compound & symmetry & functional & ΔE$_{mix}$ vs. F$\bar{4}$3m ZnTe and F$\bar{4}$3m ZnS [meV atom⁻¹] \\
\hline
ordered ZnTe$_{0.75}$S$_{0.25}$ & P$\bar{4}$3m & PET-MAD-S 1.6 (machine-learned potential) & 43.35 \\